DFT results

Q: What does PBEsol give for Ta4MoAs4 [I4/m, tetragonal]?
A: The density is 11.62 g/cm³, the energy above competing phases is 3 meV/atom and the states at Fermi level is 0.37 per eV per atom.

Task: estimate the r2SCAN result for Li3Mg4In [R-3m, rhombohedral].
Answer: density 2.39 g/cm³, energy above competing phases 32 meV/atom and states at Fermi level 0.27 per eV per atom

Task: estimate the r2SCAN result for CaRh2O4 [Pnma].
Answer: density 6.79 g/cm³, energy above competing phases -45 meV/atom and cohesive energy 5.12 eV/atom

Task: estimate the r2SCAN result for Cu2GaAlO4 [P-3m1, trigonal].
Answer: density 5.74 g/cm³, energy above competing phases 11 meV/atom and cohesive energy 5.07 eV/atom

Task: estimate the r2SCAN result for Li3WO4 [P2/c, monoclinic].
Answer: density 6.28 g/cm³, energy above competing phases 92 meV/atom and cohesive energy 5.26 eV/atom

Q: What does r2SCAN give for V3Ga2C [P4_132, cubic]?
A: The density is 7.02 g/cm³, the energy above competing phases is 27 meV/atom, the cohesive energy is 5.02 eV/atom and the states at Fermi level is 0.46 per eV per atom.

Task: estimate the r2SCAN result for CdZn4S5 [P63mc].
Answer: density 4.29 g/cm³, energy above competing phases 23 meV/atom and cohesive energy 3.08 eV/atom

Task: estimate the r2SCAN result for RhPb2 [I4/mcm, tetragonal].
Answer: density 12.93 g/cm³, energy above competing phases 13 meV/atom, cohesive energy 3.80 eV/atom and states at Fermi level 0.49 per eV per atom

Task: estimate the r²SCAN+rVV10 result for Sr3Co(CN)3 [P6_3/m, hexagonal].
Answer: density 3.82 g/cm³, energy above competing phases -87 meV/atom and cohesive energy 5.59 eV/atom

Task: estimate the r2SCAN result for DyS2 [P4/nmm, tetragonal].
Answer: density 6.38 g/cm³, energy above competing phases 83 meV/atom and states at Fermi level 0.13 per eV per atom
Experimentally, DyS2 (tetragonal) has a density of 6.48 g/cm³.

Task: estimate the r2SCAN result for Y2HfO5 [Cmcm, orthorhombic].
Answer: density 5.84 g/cm³, energy above competing phases 50 meV/atom and cohesive energy 7.43 eV/atom

Task: estimate the r²SCAN+rVV10 result for β-brass (CuZn) (without spin polarization).
Answer: density 8.72 g/cm³, cohesive energy 3.02 eV/atom and states at Fermi level 0.23 per eV per atom
Experimentally, CuZn (zhanghengite, Pm-3m) has a density of 8.32 g/cm³ (calculated from X-ray cell).